Q: What does r2SCAN meta-GGA give for CsAlMo2O8 in P-3m1?
A: The electrons per atom (filled shells, Cs 5p) is 6.0, the band centre from the valence band top (filled shells, Cs 5p) is -5.55 eV, the electrons per atom (filled shells, Al 3p) is 0.6, the band centre from the valence band top (filled shells, Al 3p) is -4.38 eV, the electrons per atom (filled shells, Mo 4d) is 3.4 and the band centre from the valence band top (filled shells, Mo 4d) is -3.67 eV.

Q: What does r2SCAN meta-GGA give for Al8 Zn1 in #139?
A: The electrons per atom (filled shells, Zn 3d) is 9.9, the band centre from the Fermi level (filled shells, Zn 3d) is -7.96 eV, the electrons per atom (filled shells, Al 3p) is 2.2 and the band centre from the Fermi level (filled shells, Al 3p) is -4.53 eV.

Task: estimate the r2SCAN+rVV10 result for C11H17F3N2O2 in #2.
Answer: electrons per atom (filled shells, N 2p) 3.5, band centre from the valence band top (filled shells, N 2p) -4.98 eV, electrons per atom (filled shells, F 2p) 5.1 and band centre from the valence band top (filled shells, F 2p) -6.44 eV

Q: What does r2SCAN+rVV10 give for Bi2 Cl6 F3 Tl3 in #150?
A: The electrons per atom (filled shells, Bi 6p) is 1.3, the band centre from the valence band top (filled shells, Bi 6p) is -3.61 eV, the electrons per atom (filled shells, Cl 3p) is 5.4, the band centre from the valence band top (filled shells, Cl 3p) is -1.63 eV, the electrons per atom (filled shells, F 2p) is 5.6 and the band centre from the valence band top (filled shells, F 2p) is -3.44 eV.

Q: What does r2SCAN meta-GGA give for Ti4Pd3Zn2 in P-3m1?
A: The electrons per atom (filled shells, Ti 3d) is 3.0, the band centre from the Fermi level (filled shells, Ti 3d) is -1.76 eV, the electrons per atom (filled shells, Pd 4d) is 9.2, the band centre from the Fermi level (filled shells, Pd 4d) is -3.84 eV, the electrons per atom (filled shells, Zn 3d) is 9.9 and the band centre from the Fermi level (filled shells, Zn 3d) is -7.38 eV.

Q: What does r2SCAN+U give for Bi2CoGaO6 in Cm?
A: The electrons per atom (filled shells, Bi 6s) is 1.8, the band centre from the valence band top (filled shells, Bi 6s) is -8.44 eV, the electrons per atom (filled shells, Bi 6p) is 1.3, the band centre from the valence band top (filled shells, Bi 6p) is -3.58 eV, the electrons per atom (filled shells, Co 3d) is 6.9 and the band centre from the valence band top (filled shells, Co 3d) is -4.40 eV.

Q: What does r2SCAN meta-GGA give for Ga1 N1 O1 Zn1 in #1?
A: The electrons per atom (filled shells, O 2p) is 5.2, the band centre from the Fermi level (filled shells, O 2p) is -5.46 eV, the electrons per atom (filled shells, N 2p) is 4.5 and the band centre from the Fermi level (filled shells, N 2p) is -3.85 eV.

Task: estimate the r2SCAN+rVV10 result for C12H8Cl2N2 in #14.
Answer: electrons per atom (filled shells, C 2p) 2.7, band centre from the valence band top (filled shells, C 2p) -4.76 eV, electrons per atom (filled shells, H 1s) 0.7, band centre from the valence band top (filled shells, H 1s) -5.72 eV, electrons per atom (filled shells, N 2p) 3.1 and band centre from the valence band top (filled shells, N 2p) -4.07 eV

Task: estimate the r2SCAN meta-GGA result for Ir1 Mg1 Ni1 Ta1 in #216.
Answer: electrons per atom (filled shells, Ta 5d) 4.1, band centre from the valence band top (filled shells, Ta 5d) -3.24 eV, electrons per atom (filled shells, Ni 3d) 8.8, band centre from the valence band top (filled shells, Ni 3d) -2.51 eV, electrons per atom (filled shells, Ir 5d) 8.1 and band centre from the valence band top (filled shells, Ir 5d) -3.60 eV

Q: What does r2SCAN meta-GGA give for Ni3 Pd2 Ta1 in #65?
A: The electrons per atom (filled shells, Ta 5d) is 3.9, the band centre from the Fermi level (filled shells, Ta 5d) is -3.53 eV, the electrons per atom (filled shells, Ni 3d) is 8.8, the band centre from the Fermi level (filled shells, Ni 3d) is -1.80 eV, the electrons per atom (filled shells, Pd 4d) is 9.2 and the band centre from the Fermi level (filled shells, Pd 4d) is -3.70 eV.

Task: estimate the r2SCAN meta-GGA result for Ba1 Pd4 Pt1 in #65.
Answer: electrons per atom (filled shells, Ba 5p) 6.0, band centre from the Fermi level (filled shells, Ba 5p) -12.68 eV, electrons per atom (filled shells, Pd 4d) 9.4, band centre from the Fermi level (filled shells, Pd 4d) -2.42 eV, electrons per atom (filled shells, Pt 5d) 9.1 and band centre from the Fermi level (filled shells, Pt 5d) -2.72 eV

Task: estimate the r2SCAN meta-GGA result for In1 Pd3 Pt2 in #11.
Answer: electrons per atom (filled shells, In 5p) 2.0 and band centre from the Fermi level (filled shells, In 5p) -4.02 eV

Task: estimate the r2SCAN meta-GGA result for RaFe2S3 in Amm2.
Answer: electrons per atom (filled shells, Fe 3d) 6.5, band centre from the valence band top (filled shells, Fe 3d) -2.93 eV, electrons per atom (filled shells, S 3p) 5.0 and band centre from the valence band top (filled shells, S 3p) -3.18 eV

Task: estimate the r2SCAN meta-GGA result for B1 Cs1 Np1 S4 in #11.
Answer: electrons per atom (filled shells, S 3p) 4.5 and band centre from the valence band top (filled shells, S 3p) -2.40 eV

Task: estimate the r2SCAN meta-GGA result for Mg5Sn2 in Ibam.
Answer: electrons per atom (filled shells, Sn 5s) 1.8, band centre from the Fermi level (filled shells, Sn 5s) -8.00 eV, electrons per atom (filled shells, Sn 5p) 4.3 and band centre from the Fermi level (filled shells, Sn 5p) -3.06 eV

Task: estimate the r2SCAN meta-GGA result for Cr1 Cu1 In1 S4 in #74.
Answer: electrons per atom (filled shells, Cu 3d) 9.6, band centre from the Fermi level (filled shells, Cu 3d) -2.15 eV, electrons per atom (filled shells, In 5s) 0.9, band centre from the Fermi level (filled shells, In 5s) -6.43 eV, electrons per atom (filled shells, In 5p) 1.6 and electrons per atom (filled shells, Cr 3d) 4.7

Q: What does r2SCAN+rVV10 give for Br6 Os1 Rb2 in #139?
A: The electrons per atom (filled shells, Rb 4p) is 6.0, the band centre from the valence band top (filled shells, Rb 4p) is -10.45 eV, the electrons per atom (filled shells, Os 5d) is 6.3, the band centre from the valence band top (filled shells, Os 5d) is -3.39 eV, the electrons per atom (filled shells, Br 4p) is 5.4 and the band centre from the valence band top (filled shells, Br 4p) is -2.86 eV.

Task: estimate the r2SCAN meta-GGA result for Rh6 Ta1 Ti1 in #123.
Answer: electrons per atom (filled shells, Ti 3d) 2.7, band centre from the Fermi level (filled shells, Ti 3d) -2.38 eV, electrons per atom (filled shells, Ta 5d) 3.7, band centre from the Fermi level (filled shells, Ta 5d) -3.24 eV, electrons per atom (filled shells, Rh 4d) 8.2 and band centre from the Fermi level (filled shells, Rh 4d) -2.93 eV

Task: estimate the r2SCAN meta-GGA result for Ga1 Ru1 V2 in #71.
Answer: electrons per atom (filled shells, V 3d) 3.9, band centre from the Fermi level (filled shells, V 3d) -1.65 eV, electrons per atom (filled shells, Ru 4d) 7.4, band centre from the Fermi level (filled shells, Ru 4d) -2.96 eV, electrons per atom (filled shells, Ga 4s) 1.1 and band centre from the Fermi level (filled shells, Ga 4s) -7.58 eV

Task: estimate the r2SCAN+rVV10 result for Rb2As3 in Fmmm.
Answer: electrons per atom (filled shells, Rb 4p) 6.0, band centre from the valence band top (filled shells, Rb 4p) -12.07 eV, electrons per atom (filled shells, As 4s) 1.7, band centre from the valence band top (filled shells, As 4s) -10.84 eV, electrons per atom (filled shells, As 4p) 3.7 and band centre from the valence band top (filled shells, As 4p) -2.91 eV

Task: estimate the r2SCAN meta-GGA result for I4 Na2 O15 U1 in #5.
Answer: electrons per atom (filled shells, U 6d) 1.7, band centre from the valence band top (filled shells, U 6d) -3.19 eV, electrons per atom (filled shells, U 5f) 2.6, band centre from the valence band top (filled shells, U 5f) -1.55 eV, electrons per atom (filled shells, I 5p) 2.2 and band centre from the valence band top (filled shells, I 5p) -4.81 eV

Task: estimate the r2SCAN meta-GGA result for Ge4 Mn1 Rh3 Sr2 in #115.
Answer: electrons per atom (filled shells, Ge 4p) 3.0 and band centre from the Fermi level (filled shells, Ge 4p) -3.11 eV

Q: What does r2SCAN meta-GGA give for Ta6CrAl in Pm-3?
A: The electrons per atom (filled shells, Ta 5d) is 4.1, the band centre from the Fermi level (filled shells, Ta 5d) is -1.98 eV, the electrons per atom (filled shells, Cr 3d) is 5.0, the band centre from the Fermi level (filled shells, Cr 3d) is -1.77 eV, the electrons per atom (filled shells, Al 3p) is 2.4 and the band centre from the Fermi level (filled shells, Al 3p) is -2.98 eV.

Task: estimate the r2SCAN+rVV10 result for Cr1 In1 Se3 in #11.
Answer: electrons per atom (filled shells, In 5s) 1.0, band centre from the valence band top (filled shells, In 5s) -5.98 eV, electrons per atom (filled shells, In 5p) 1.5, electrons per atom (filled shells, Cr 3d) 4.7, band centre from the valence band top (filled shells, Cr 3d) -2.18 eV and electrons per atom (filled shells, Se 4p) 4.5

Q: What does r2SCAN+rVV10 give for Ca1 H1 I1 O1 in #12?
A: The electrons per atom (filled shells, O 2p) is 5.2, the band centre from the valence band top (filled shells, O 2p) is -3.16 eV, the electrons per atom (filled shells, H 1s) is 0.3, the band centre from the valence band top (filled shells, H 1s) is -5.84 eV, the electrons per atom (filled shells, I 5p) is 5.7 and the band centre from the valence band top (filled shells, I 5p) is -1.35 eV.

Q: What does r2SCAN meta-GGA give for Ti5AlSb2 in I4/mcm?
A: The electrons per atom (filled shells, Ti 3d) is 3.0, the band centre from the Fermi level (filled shells, Ti 3d) is -1.40 eV, the electrons per atom (filled shells, Al 3p) is 2.6, the band centre from the Fermi level (filled shells, Al 3p) is -2.62 eV, the electrons per atom (filled shells, Sb 5s) is 1.5 and the band centre from the Fermi level (filled shells, Sb 5s) is -10.45 eV.

Task: estimate the r2SCAN+rVV10 result for Ac2 Sb1 Te6 Tl3 in #12.
Answer: electrons per atom (filled shells, Tl 6s) 1.9, band centre from the valence band top (filled shells, Tl 6s) -4.78 eV, electrons per atom (filled shells, Tl 6p) 1.1, electrons per atom (filled shells, Ac 6d) 1.9, electrons per atom (filled shells, Ac 5f) 0.4 and band centre from the valence band top (filled shells, Ac 5f) -3.10 eV

Task: estimate the r2SCAN meta-GGA result for Ge1 La4 Rh3 in #25.
Answer: electrons per atom (filled shells, Ge 4s) 1.3, band centre from the Fermi level (filled shells, Ge 4s) -8.35 eV, electrons per atom (filled shells, Ge 4p) 2.9 and band centre from the Fermi level (filled shells, Ge 4p) -2.17 eV

Q: What does r2SCAN meta-GGA give for C2 K1 Lu1 O6 in #15?
A: The electrons per atom (filled shells, K 3p) is 6.0, the band centre from the valence band top (filled shells, K 3p) is -11.42 eV, the electrons per atom (filled shells, Lu 5d) is 1.2, the band centre from the valence band top (filled shells, Lu 5d) is -4.28 eV, the electrons per atom (filled shells, Lu 4f) is 14 and the band centre from the valence band top (filled shells, Lu 4f) is -2.24 eV.

Q: What does r2SCAN meta-GGA give for Al1 Mo1 Sc1 in #38?
A: The electrons per atom (filled shells, Sc 3d) is 1.7, the band centre from the Fermi level (filled shells, Sc 3d) is -1.48 eV, the electrons per atom (filled shells, Mo 4d) is 5.5, the band centre from the Fermi level (filled shells, Mo 4d) is -1.99 eV, the electrons per atom (filled shells, Al 3p) is 2.4 and the band centre from the Fermi level (filled shells, Al 3p) is -2.88 eV.

Q: What does r2SCAN meta-GGA give for Cd1 Hg2 S4 Zn1 in #121?
A: The electrons per atom (filled shells, S 3p) is 5.1 and the band centre from the valence band top (filled shells, S 3p) is -2.49 eV.

Task: estimate the r2SCAN meta-GGA result for Al1 Cu1 Ni1 Sc1 in #216.
Answer: electrons per atom (filled shells, Al 3p) 2.8 and band centre from the Fermi level (filled shells, Al 3p) -3.04 eV